Calculated properties

gamma-InSe, p-type conduction by HSE06 + spin-orbit coupling -> 300 K Seebeck coefficient when doped to 1e+18 carriers per cubic centimeter 420 μV/K, 300 K Seebeck coefficient when doped to 1e+19 carriers per cubic centimeter 228 μV/K, 300 K Seebeck coefficient when doped to 1e+20 carriers per cubic centimeter 78 μV/K, 300 K Seebeck coefficient when doped to 1e+21 carriers per cubic centimeter 19 μV/K
BaGa2O4 (Cc), holes by HSE06 + spin-orbit coupling (remark: The holes are so heavy that they may hop rather than move in bands, which the calculation assumes) -> 300 K Seebeck coefficient when doped to 1e+18 carriers per cubic centimeter 743 μV/K, 300 K Seebeck coefficient when doped to 1e+19 carriers per cubic centimeter 545 μV/K, 300 K Seebeck coefficient when doped to 1e+20 carriers per cubic centimeter 348 μV/K, 300 K Seebeck coefficient when doped to 1e+21 carriers per cubic centimeter 158 μV/K